First-principles data

BaRbSb [P6₃/mmc]; MACE-MPA-0 (machine-learned potential); atomic volume 40.7 Å³/atom